unsupported 6-cation-layer ZrO2 (100) slab cleaved from the centrosymmetric orthorhombic Pbcn phase, indexing cell 5.0 × 5.6 × 5.2 Å, biaxial strain: +3%, adsorbates: none; one-shot HSE06 on r²SCAN+rVV10 orbitals and geometries (remark: not checked against measurements); bulk energy difference ΔE (equally strained parent crystal minus unstrained monoclinic P21/c): 109.6 meV per cation
unsupported 8-cation-layer (011) slab cleaved from ferroelectric o-HfO2 (Pca21), biaxially strained by -3%, bare surfaces, polar axis [001]; one-shot HSE06 on r²SCAN+rVV10 orbitals and geometries (remark: not checked against measurements); bulk energy difference ΔE (equally strained parent crystal minus unstrained monoclinic P21/c): 155.6 meV per cation